First-principles data

Hf2VWSi4 (Pmmm) | GGA-PBE | ρ_calc 9.351 g/cm³ | mean NN distance 2.571 angstrom | cell length a 3.647 angstrom | cell parameter along the b axis 4.573 angstrom | lattice parameter c 7.497 angstrom | mean bond length between the W site and its 12 nearest neighbours 2.777 angstrom